{"compound": "BiAs7Se12", "space_group": "Pm", "method": "PET-OMAD-S (machine-learned potential)", "remark": "doubtful: the cell and its end members may not have kept one structure", "energy of mixing from Bi2Se3 and As2Se3 in the Pnma structure [meV/atom]": 9.109}